| Crystal | Space group | System | Method | Remark | Result |
|---|---|---|---|---|---|
| Sn₄SSeTe₂ | P2/m | (001) biaxial strain ε∥ = -1.5%, ordered-cell indexing | DFT-PBE | - | calculated energy gap between occupied and unoccupied states 0.000 eV |
| PbSnSSe | R3m | - | HSE06@PBE | doubtful: the step to a band edge, which was taken from another method's bands, may not hold here | calculated energy gap between occupied and unoccupied states 0.000 eV |
| zinc-blende SiGe | F-43m | Mn substituting for Si, 1 in 16 | HSEsol | - | calculated energy gap between occupied and unoccupied states 0.000 eV; net spin magnetization integrated over the cell 3 Bohr magnetons; highest spin magnetic moment among all atomic sites 3.994 Bohr magnetons |
| InGaPAs | R3m | - | RPBE | - | calculated energy gap between occupied and unoccupied states 0.047 eV |
| SrGaSnH | P3m1 | substitutional phosphorus impurity at the tin site, substitution level 1/9 | PBE+D3 | - | calculated energy gap between occupied and unoccupied states 0.000 eV |
| Ge3Si | P3m1 | As substituting for Ge (site 2 of 6), 16.7% As | PBEsol+SOC | - | calculated energy gap between occupied and unoccupied states 0.000 eV |
| WSSe | - | neutral W-on-S antisite in a sheet, 36-atom cell | DFT-HSE06 | - | calculated energy gap between occupied and unoccupied states 1.145 eV; net spin magnetization integrated over the cell 2 Bohr magnetons; highest spin magnetic moment among all atomic sites 1.482 Bohr magnetons |
| Sn₃SSe₅ | - | substitutional bismuth impurity at the selenium site (site 3 of 5) in a sheet, substitution level 1/15 | DFT-HSE06 | - | calculated energy gap between occupied and unoccupied states 0.047 eV; highest spin magnetic moment among all atomic sites 0.235 Bohr magnetons |
| α-stannous sulfide | Pnma | substitutional indium impurity at the tin site, with 25% indium | DFT-r2SCAN | - | calculated energy gap between occupied and unoccupied states 0.000 eV |
| YSc₂N₃ | Pmmm | substitutional carbon impurity at the nitrogen site (site 2 of 4), substitution level 1/12 | r2SCAN+rVV10 | - | calculated energy gap between occupied and unoccupied states 0.000 eV |
| Ge5Si | P3m1 | Al substituting for Si, 1 in 4 | DFT-PBEsol | - | calculated energy gap between occupied and unoccupied states 0.000 eV |
| CaZn3O4 | Amm2 | N substituting for O (next to 2 Ca and 2 Zn), 12.5% N | DFT-PBEsol | - | calculated energy gap between occupied and unoccupied states 0.385 eV |
| Ga₂TeSe | P-6m2 | - | DFT (LDA) | - | calculated energy gap between occupied and unoccupied states 0.035 eV |
| MgZn₂O₃ | P3m1 | substitutional manganese impurity at the zinc site (site 1 of 4), substitution level 1/12 | PBEsol0 | - | calculated energy gap between occupied and unoccupied states 2.622 eV; net spin magnetization integrated over the cell 5 Bohr magnetons; highest spin magnetic moment among all atomic sites 4.470 Bohr magnetons |
| Bi₄Sb₂STe₈ | P-1 | substitutional germanium impurity at the bismuth site (next to 2 S and 4 Te), substitution level 1/8 | rVV10 | - | calculated energy gap between occupied and unoccupied states 0.000 eV |
| MoSeTe | P-3m1 | neutral oxygen interstitial, supercell of 24 atoms | rev-vdW-DF2 | - | calculated energy gap between occupied and unoccupied states 0.145 eV |